Computed values

| Formula | Symmetry | System | Functional | Energy relative to the unstrained cell [meV/atom] | Mean in-plane stress, positive in tension [GPa] |
|---|---|---|---|---|---|
| MgScS2I | I-4m2 | +1.5% equibiaxial strain in (001), other strain components zero | r2SCAN meta-GGA | 3.649 | 1.487 |
| InBP2 | P-4m2 | ε_biax = +3% in the (001) plane | PBE+D4 | 15.27 | 4.475 |